Simulation summary

## the gas-phase reaction In(dmae)3 → In(dmae)2 + dmae, dmae: 2-dimethylaminoethoxo
ωB97M-V//PBE0-D3(BJ) results
remark: not checked against measurements
bond dissociation enthalpy at 298 K: 349.2 kJ/mol
Gibbs energy of reaction at 298 K and 1 bar: 282 kJ/mol
Gibbs energy of reaction at 500 K and 1 bar: 235 kJ/mol
Gibbs energy of reaction at 700 K and 1 bar: 187 kJ/mol

## gas-phase reaction ZrPh(OMe)3 → Zr(OMe)3 + Ph
ωB97M(2)//PBE0-D3(BJ) results
remark: not checked against measurements
bond dissociation enthalpy at 298 K: 342.9 kJ/mol

## gas-phase reaction In(OEt)3 → In(OEt)2 + OEt
r²SCAN-D4//PBE0-D3(BJ) results
remark: not checked against measurements
bond dissociation enthalpy at 298 K: 256.5 kJ/mol

## gas-phase reaction TeMeEt → TeMe + Et
r²SCAN-D4//PBE0-D3(BJ) results
remark: spin-orbit coupling is treated only roughly
bond dissociation enthalpy at 298 K: 189.8 kJ/mol

## gas-phase reaction TaF4(NEtMe) → TaF3(NEtMe) + F
CCSD(T)//PBE0-D3(BJ) results
bond dissociation enthalpy at 298 K: 592.6 kJ/mol

## the gas-phase reaction MgEtCl → MgCl + Et
ωB97M-V//PBE0-D3(BJ) results
remark: not checked against measurements
bond dissociation enthalpy at 298 K: 244.8 kJ/mol
Gibbs energy of reaction at 298 K and 1 bar: 197 kJ/mol
Gibbs energy of reaction at 500 K and 1 bar: 164 kJ/mol
Gibbs energy of reaction at 700 K and 1 bar: 132 kJ/mol

## gas-phase reaction Te(hmds)2 → Te(hmds) + hmds, hmds: bis(trimethylsilyl)amido
ωB97M-V//PBE0-D3(BJ) results
remark: not checked against measurements
bond dissociation enthalpy at 298 K: 241.5 kJ/mol
Gibbs energy of reaction at 298 K and 1 bar: 166 kJ/mol
Gibbs energy of reaction at 500 K and 1 bar: 115 kJ/mol
Gibbs energy of reaction at 700 K and 1 bar: 64 kJ/mol

## gas-phase reaction Sn(OH)3 → Sn(OH)2 + OH
ωB97M-V//PBE0-D3(BJ) results
remark: not checked against measurements
bond dissociation enthalpy at 298 K: 174.8 kJ/mol
Gibbs energy of reaction at 298 K and 1 bar: 139 kJ/mol
Gibbs energy of reaction at 500 K and 1 bar: 113 kJ/mol
Gibbs energy of reaction at 700 K and 1 bar: 87 kJ/mol